{"compound": "Rb3Cl2Br", "space_group": "P-3m1", "method": "DFT (PBEsol)", "hole mass (harmonic mean over directions) [m_e]": 1.510}